DFT results

compound & symmetry & theory & average distance from Ti to its 3 nearest neighbors [angstrom] & average distance from Zr to its 3 nearest neighbors [angstrom] \\
\hline
ZrTiZnN & P2/m, monoclinic & r2SCAN & 2.137 & 2.210 \\